Simulation summary

r2SCAN meta-GGA predicts that an O atom (bonded to 1 In and 3 Zn; 3.18 Å from the defect) at an O vacancy holding two H (charge +2; as one H on metal and a hydroxyl; the missing O was bonded to 2 In and 2 Zn; nearest metals Zn at 1.9 Å, Zn at 2.0 Å, In at 2.3 Å, In at 2.7 Å and Ga at 3.5 Å) in InGaZnO4 in a low-density amorphous state at 5.24 g/cm³ (remark: such values missed their lab check; a learned potential made the glass) has a ¹⁷O C_Q of 2.73 MHz and a quadrupole asymmetry parameter η of 0.55.